DFT results

La4IrO7 (space group C2/m, no. 12) | HSE | max abs(m) in Ir atomic spheres: 0.53 μB | max abs(m) in O atomic spheres: 0.22 μB
CaV2(PO4)2 (space group C2/c, no. 15) | r²SCAN+U | atomic volume: 12.3 Å3/atom
Bi4Nb2O11 (space group P-1) | r²SCAN shifted to the HSE06 gap | long-wavelength refractive index: 2.36 | high-frequency relative permittivity: 5.56 | RI at 589 nm: 2.46 | long-wavelength refractive-index anisotropy: 0.051 | optical anisotropy Δn (589 nm): 0.057 | Abbe number: 19
ScZr2Ir4Zn (space group R-3m, no. 166) | r²SCAN | ΔEf: -0.86 eV atom⁻¹